Calculated properties

ωB97M-V//ωB97X-D3(BJ) predicts that the protolytic elimination of C2H6 from Ga(C2H5)3 + HBr to form Ga(C2H5)2Br in the gas phase has a Eckart tunneling factor at the highest transition state (100 °C) of 1.3, a Eckart tunneling factor at the highest transition state (200 °C) of 1.2, a Eckart tunneling factor at the highest transition state (300 °C) of 1.1 and a Eckart tunneling factor at the highest transition state (400 °C) of 1.1.

ωB97M-V//ωB97X-D3(BJ) predicts that gas-phase H2S activation by W(CO)5 through oxidative addition to yield WH(SH)(CO)5 has a Eckart tunneling factor at the highest transition state (100 °C) of 1, a Eckart tunneling factor at the highest transition state (200 °C) of 1, a Eckart tunneling factor at the highest transition state (300 °C) of 1 and a Eckart tunneling factor at the highest transition state (400 °C) of 1.

ωB97M-V//ωB97X-D3(BJ) gives the gas-phase ligand exchange Cu(acac)2 + SiH(CH3)3 → CuH(acac) + Si(CH3)3(OC(CH3)(CHC(CH3)(O))) (acac: acetylacetonate) a Eckart tunneling factor at the highest transition state (100 °C) of 1, a Eckart tunneling factor at the highest transition state (200 °C) of 1, a Eckart tunneling factor at the highest transition state (300 °C) of 1 and a Eckart tunneling factor at the highest transition state (400 °C) of 1.

ωB97M-V//ωB97X-D3(BJ) gives the gas-phase protolysis Pt(MeCp)(CH3)I2 + HI → Pt(MeCp)I3 + CH4 a Eckart tunneling factor at the highest transition state (100 °C) of 1.7, a Eckart tunneling factor at the highest transition state (200 °C) of 1.4, a Eckart tunneling factor at the highest transition state (300 °C) of 1.2 and a Eckart tunneling factor at the highest transition state (400 °C) of 1.2.

ωB97M-V//ωB97X-D3(BJ) gives the abstraction Ta(CH3O)5(g) + H(g) → Ta(CH3O)4(HCHO)(g) + H2(g) a Eckart tunneling factor at the highest transition state (100 °C) of 3.1, a Eckart tunneling factor at the highest transition state (200 °C) of 2, a Eckart tunneling factor at the highest transition state (300 °C) of 1.6 and a Eckart tunneling factor at the highest transition state (400 °C) of 1.4.

ωB97M-V//ωB97X-D3(BJ) gives the gas-phase oxidative addition CuCp + SiH4 → CuH(SiH3)Cp a Eckart tunneling factor at the highest transition state (100 °C, triplet path) of 1.1, a Eckart tunneling factor at the highest transition state (200 °C, triplet path) of 1, a Eckart tunneling factor at the highest transition state (300 °C, triplet path) of 1 and a Eckart tunneling factor at the highest transition state (400 °C, triplet path) of 1.

ωB97M-V//ωB97X-D3(BJ) gives the protolytic elimination of CH3OH from Hf(CH3O)3I + HI to form Hf(CH3O)2I2 in the gas phase a Eckart tunneling factor at the highest transition state (100 °C) of 1, a Eckart tunneling factor at the highest transition state (200 °C) of 1, a Eckart tunneling factor at the highest transition state (300 °C) of 1 and a Eckart tunneling factor at the highest transition state (400 °C) of 1.

ωB97M-V//ωB97X-D3(BJ) predicts that the gas-phase insertion reaction of SiF2 with MoOCl3 giving MoO(SiClF2)Cl2 has a Eckart tunneling factor at the highest transition state (100 °C) of 1, a Eckart tunneling factor at the highest transition state (200 °C) of 1, a Eckart tunneling factor at the highest transition state (300 °C) of 1 and a Eckart tunneling factor at the highest transition state (400 °C) of 1.

ωB97M-V//ωB97X-D3(BJ) predicts that the gas-phase silylation ReCl5 + SiHCl3 → Re(SiCl3)Cl4 + HCl has a Eckart tunneling factor at the highest transition state (100 °C) of 1.6, a Eckart tunneling factor at the highest transition state (200 °C) of 1.3, a Eckart tunneling factor at the highest transition state (300 °C) of 1.2 and a Eckart tunneling factor at the highest transition state (400 °C) of 1.1.

ωB97M-V//ωB97X-D3(BJ) gives the protolytic elimination of HF from RhCl3F3 + HCl to form RhCl4F2 in the gas phase a Eckart tunneling factor at the highest transition state (100 °C) of 1, a Eckart tunneling factor at the highest transition state (200 °C) of 1, a Eckart tunneling factor at the highest transition state (300 °C) of 1 and a Eckart tunneling factor at the highest transition state (400 °C) of 1.

ωB97M-V//ωB97X-D3(BJ) predicts that the gas-phase ligand exchange Rh(hfac)(CO)2 + Zn(C2H5)2 → Rh(C2H5)(CO)2 + Zn(C2H5)(hfac) (hfac: hexafluoroacetylacetonate) has a Eckart tunneling factor at the highest transition state (100 °C) of 1, a Eckart tunneling factor at the highest transition state (200 °C) of 1, a Eckart tunneling factor at the highest transition state (300 °C) of 1 and a Eckart tunneling factor at the highest transition state (400 °C) of 1.

ωB97M-V//ωB97X-D3(BJ) predicts that the gas-phase protolysis Si(CH3)3(N(CH3)2) + CH3SH → Si(CH3)2(N(CH3)2)(SCH3) + CH4 has a Eckart tunneling factor at the highest transition state (100 °C) of 1.7, a Eckart tunneling factor at the highest transition state (200 °C) of 1.4, a Eckart tunneling factor at the highest transition state (300 °C) of 1.2 and a Eckart tunneling factor at the highest transition state (400 °C) of 1.2.

ωB97M-V//ωB97X-D3(BJ) gives the protolytic elimination of HCl from Ta(CH3)3Cl2 + CH3CH2OH to form Ta(CH3CH2O)(CH3)3Cl in the gas phase a Eckart tunneling factor at the highest transition state (100 °C) of 1.4, a Eckart tunneling factor at the highest transition state (200 °C) of 1.2, a Eckart tunneling factor at the highest transition state (300 °C) of 1.2 and a Eckart tunneling factor at the highest transition state (400 °C) of 1.1.

ωB97M-V//ωB97X-D3(BJ) gives the gas-phase protolysis YCp3 + HCl → YCp2Cl + CpH a Eckart tunneling factor at the highest transition state (100 °C) of 1, a Eckart tunneling factor at the highest transition state (200 °C) of 1, a Eckart tunneling factor at the highest transition state (300 °C) of 1 and a Eckart tunneling factor at the highest transition state (400 °C) of 1.

ωB97M-V//ωB97X-D3(BJ) gives the gas-phase protolysis Pt(CH3)2CpI + HI → Pt(CH3)CpI2 + CH4 a Eckart tunneling factor at the highest transition state (100 °C) of 2, a Eckart tunneling factor at the highest transition state (200 °C) of 1.5, a Eckart tunneling factor at the highest transition state (300 °C) of 1.3 and a Eckart tunneling factor at the highest transition state (400 °C) of 1.2.

ωB97M-V//ωB97X-D3(BJ) predicts that the bimolecular gas-phase exchange IrCl(CO)3 + Al(C2H5)3 → Ir(C2H5)(CO)3 + Al(C2H5)2Cl has a Eckart tunneling factor at the highest transition state (100 °C) of 1, a Eckart tunneling factor at the highest transition state (200 °C) of 1, a Eckart tunneling factor at the highest transition state (300 °C) of 1 and a Eckart tunneling factor at the highest transition state (400 °C) of 1.